First-principles data

We ran r²SCAN on a neutral O interstitial in HfZrTaS6 [P312] (27-atom cell) and found that its DOS within ~0.4 eV of EF is 0.308 states/eV per atom.
When the (11-20) surface of Ba2AuO2I [R-3m] (6.5 Å film) is calculated with rev-vdW-DF2, the valence band maximum below the vacuum level is 3.98 eV.
We ran r²SCAN on a neutral Te vacancy (site 1 of 8) in MgCd5Hg2Te8 [Pm] (32-atom cell, from the pure elements) and found that its E_form is 0.43 eV.
We ran MS-B86bl on a (0001)-oriented Ru2Co surface [P-3m1] (slab thickness = 6.3 Å) and found that its magnetization M is 0.30 Bohr magnetons per atom.
We ran r²SCAN on MgGe2O3 [C2/m] and found that its mean atomic volume is 14.3 A^3/atom.
When TiRuRhZn [F-43m] is calculated with PET-OMat-S (machine-learned potential) (remark: without LO-TO splitting), the highest-frequency Γ mode without LO–TO splitting is 209 1/cm.
When MgYPdAg [F-43m] is calculated with r2SCAN+D3(BJ), the mean atomic volume is 19.6 A^3/atom.
When a (001)-oriented Ta2MoO6 surface [P42/mnm] (slab thickness = 12.8 Å) is calculated with PET-MAD-S 1.6 (machine-learned potential), the surface energy σ is 2.37 J/m^2.
We ran r²SCAN on a (10-10)-oriented AlGeO3 surface [P-31m] (slab thickness = 8.4 Å) and found that its conduction band minimum below the vacuum level is 3.20 eV.
We ran LDA on MoZnInF6 [P312] (remark: doubtful: it includes the strain energy of another functional's geometry) and found that its ΔEf is -2.29 eV atom⁻¹.
We ran optB86b-vdW on a freestanding sheet of ZrTeS4 [P2/m] (2-layer-thick film) and found that its valence band maximum below the vacuum level is 6.10 eV.
When a (11-20) film of GdCuO2 (about 7 Å thick (on the ordered crystal's own axes)) is calculated with HSE06, the computed band gap is 3.28 eV.